According to HSE06 hybrid DFT, the layered perovskite SRO214(001) surface (12.7 Å film) has a calculated band-gap energy of 0.0 eV.
At the HSE06 hybrid DFT level, LiAgCdGeSe$_{3}$Te [P1] shows a calculated band-gap energy of 1.4 eV.
At the r2SCAN meta-GGA level, the HfZrCu$_{6}$(11-20) surface [R-3] (3.7 Å film) shows a calculated band-gap energy of 0.0 eV.
At the HSE06 hybrid DFT level, LaLuAl$_{2}$O$_{6}$ [P4/mmm] shows a calculated band-gap energy of 4.7 eV.
According to optPBE-vdW, the OsBiSe(001) surface [P2$_{1}$/c] (12.0 Å film) has a calculated band-gap energy of 0.0 eV.
At the HSE12s level, AlB2-type titanium diboride [P6/mmm] shows a calculated band-gap energy of 0.0 eV. In experiments on TiB2 (P6/mmm), the band gap is 0 eV (a metal, no gap).
According to HSE06 hybrid DFT, the CuGa$_{2}$Te$_{4}$(101) surface [I-42m] (10.3 Å film) has a calculated band-gap energy of 0.0 eV.
At the HSE06 hybrid DFT level, the (110) surface of BeGeSb2 [I-42d] (6.2 Å film) (remark: doubtful: the run may have ended in a false, metastable or unconverged electronic or spin state) shows a calculated band-gap energy of 0.0 eV.
At the r2SCAN meta-GGA level, HfZrCo$_{2}$Ni$_{2}$Zn$_{2}$ [P-4m2] shows a calculated band-gap energy of 0.0 eV.
According to HSE06 hybrid DFT, Ta$_{3}$W$_{4}$Mo [P4/mmm] has a calculated band-gap energy of 0.0 eV.
According to HSE06 hybrid DFT, the Y$_{5}$PtS$_{4}$(100) surface [I4/mmm] (3.9 Å film) has a calculated band-gap energy of 0.0 eV.
According to HSE06 hybrid DFT, the GaAl$_{4}$N$_{5}$(110) surface [I4/m] (13.7 Å film) has a calculated band-gap energy of 3.6 eV.
According to HSE06 hybrid DFT, the Nb$_{5}$In$_{2}$(100) surface [C2/m] (5.0 Å film) has a calculated band-gap energy of 0.0 eV.
According to SCAN, Zr$_{8}$C$_{2}$SO [C2/m] has a calculated band-gap energy of 0.0 eV.
At the HSE06 hybrid DFT level, CuP4 [P21/c] shows a calculated band-gap energy of 0.0 eV.
According to HSE06 hybrid DFT, a sheet of Ag2TcBr6 [R-3] (1 layer) has a calculated band-gap energy of 0.0 eV.